Simulation summary

bare Mo(110), reaction Mo(CO)6 → Mo(CO)5* + CO* at a full inhibitor layer of butylphosphonic acid (bound by BuPO3H2 → PC4H10O3* + ½ H2; 5.9 per nm²), less one molecule per cell,, 1.54 nm² cell / optB88-vdW//r2SCAN+rVV10 (remark: not checked against measurements; from a constrained structure, not a true saddle; the reference layer relaxed to a lower form) / transition-state energy (relative to the separated reactants): 6.75 eV / activation barrier (from the adsorbed state): 7.34 eV / shift of the transition-state energy by the inhibitor (inhibited less uninhibited surface, each at its best site): 11.06 eV